DFT results

Compound, Symmetry, System, Theory, Remark, Result
RuAgF6, R-3, "neutral Ag interstitial, 32-atom cell", CAM-B3LYP, -, calculated gap between filled and empty levels 3.252 eV; net spin moment of the cell 11 μB; largest spin moment on one atom 2.270 μB
gamma-indium monoselenide, -, "gold on the indium site (site 2 of 2), Au doping level: 25%", HSE06, -, calculated gap between filled and empty levels 0.000 eV; net spin moment of the cell 0.002 μB; largest spin moment on one atom 0.002 μB
double perovskite Ca₂AlTaO₆, -, "nitrogen on the oxygen site (site 1 of 3), 1 out of 24", RS-DDH, -, calculated gap between filled and empty levels 3.049 eV; net spin moment of the cell 1 μB; largest spin moment on one atom 0.652 μB
magnesium metasilicate post-perovskite, "Cmcm, no. 63", "bismuth on the silicon site, Bi doping level: 25%", DD-r2SCANH, -, calculated gap between filled and empty levels 3.458 eV; net spin moment of the cell 1 μB; largest spin moment on one atom 0.461 μB
MgGa₂SnN₄, "I4̄2m, no. 121", "indium on the tin site, 1 out of 4", r2SCAN+D3(BJ), -, calculated gap between filled and empty levels 0.000 eV
SrZrPdTe₃, "P2₁/m, no. 11", -, r2SCAN, -, calculated gap between filled and empty levels 0.000 eV
AgNCO, "R3m, no. 160", "neutral hydrogen interstitial defect, 32 atoms per supercell", HSE06, -, calculated gap between filled and empty levels 1.813 eV; net spin moment of the cell 1 μB; largest spin moment on one atom 0.304 μB
ScAlO3 perovskite, Pnma, "As substituting for O (site 1 of 2), 1 in 24", DD-RSH-CAM, -, calculated gap between filled and empty levels 2.896 eV; net spin moment of the cell 1 μB; largest spin moment on one atom 0.378 μB
Sr₃VN₃, "Cmcm, no. 63", "neutral nitrogen monovacancy (site 1 of 2), 28 atoms per supercell", HISS, -, calculated gap between filled and empty levels 0.818 eV; net spin moment of the cell 1 μB
InGeO₃, "P3̄1m, no. 162", "aluminum on the germanium site, 1 out of 6", HSE06, -, calculated gap between filled and empty levels 1.321 eV; net spin moment of the cell 1 μB; largest spin moment on one atom 0.239 μB
Sc2SSe2, Immm, -, PBEsol, -, calculated gap between filled and empty levels 0.179 eV
K₂AuSb, "Cmcm, no. 63", "germanium on the antimony site, 1 out of 8", GW (G₀W₀@r2SCAN), -, calculated gap between filled and empty levels 0.812 eV
In₂Ga₄P₃Sb₃, "P3m1, no. 156", "neutral antimony on the indium site (next to 3 P and 1 Sb), 48 atoms per supercell", optPBE-vdW, -, calculated gap between filled and empty levels 0.000 eV
CuAu-ordered copper indium sulfide, "P4̄m2, no. 115", "bismuth on the copper site, 1 out of 8", optB88-vdW, -, calculated gap between filled and empty levels 0.000 eV
ZrSiO4, I41/amd, "Cr substituting for Si, 1 in 8", BLYP, -, calculated gap between filled and empty levels 1.189 eV
SrTeO4, C2/c, -, HSE06, doubtful: two programs disagree under PBEsol, calculated gap between filled and empty levels 3.556 eV
SrPdF₅, "C2/c, no. 15", "gold on the palladium site, Au doping level: 25%", PBE0, -, calculated gap between filled and empty levels 1.753 eV
Ga₅Al₂Sb₇, "Cm, no. 8", "silicon on the gallium site (site 2 of 5), 1 out of 15", PBEsol, -, calculated gap between filled and empty levels 0.000 eV
Sr₂CuGaO₃S, "P4/nmm, no. 129", "tin on the gallium site, Sn doping level: 25%", DD-r2SCANH, -, calculated gap between filled and empty levels 0.000 eV
"cubic cobalt(II,III) oxide", -, -, PBEsol, -, calculated gap between filled and empty levels 0.195 eV
InAl₂P₃, "P3m1, no. 156", "germanium on the aluminum site (site 4 of 4), 1 out of 16", HSE06, -, calculated gap between filled and empty levels 0.000 eV
cobalt metaborate, "C2/c, no. 15", -, HSE06, not the ground state, calculated gap between filled and empty levels 3.214 eV; largest spin moment on one atom 2.699 μB
zircon-type lutetium orthovanadate, -, "erbium on the lutetium site, 1 out of 6", HSE06, -, calculated gap between filled and empty levels 4.589 eV; net spin moment of the cell 3 μB; largest spin moment on one atom 2.975 μB
double perovskite La₂NiRuO₆, -, "iron on the nickel site, 1 out of 4", PBE0, "doubtful: the k-mesh, or the interpolation on it, may be too coarse", calculated gap between filled and empty levels 0.399 eV
Ba₃PtAs₄, "C2/m, no. 12", "cobalt on the platinum site, 1 out of 5", r2SCAN+rVV10, "doubtful: the moment doesn't fit the electron count, so bands are partly filled on this k-mesh", calculated gap between filled and empty levels 0.000 eV
Y₅Sc₃As₈, "R3̄m, no. 166", -, AM05, -, calculated gap between filled and empty levels 0.000 eV
MgHgSn₂As₄, "I4̄, no. 82", "bismuth on the tin site (site 1 of 2), 1 out of 8", BLYP+D3, -, calculated gap between filled and empty levels 0.000 eV
Ga₅Al₃Sb₈, "Cm, no. 8", "silicon on the gallium site (site 2 of 3), Si doping level: 20%", optB88-vdW, -, calculated gap between filled and empty levels 0.000 eV
cubic lanthanum oxide, -, "molybdenum on the lanthanum site (site 1 of 2), 1 out of 16", HISS, -, calculated gap between filled and empty levels 3.092 eV; net spin moment of the cell 3 μB; largest spin moment on one atom 2.139 μB
Te, P3121, -, PBEsol, doubtful: it relaxed to a cell whose proportions differ from the given one's by over 8%, calculated gap between filled and empty levels 0.000 eV
U₃H₂O₁₀, "P1̄, no. 2", "fluorine on the oxygen site (site 5 of 5), 1 out of 20", HSE06, -, calculated gap between filled and empty levels 2.370 eV; net spin moment of the cell 1 μB; largest spin moment on one atom 1.059 μB
HfTe5, Cmcm, -, HSE06, -, calculated gap between filled and empty levels 0.020 eV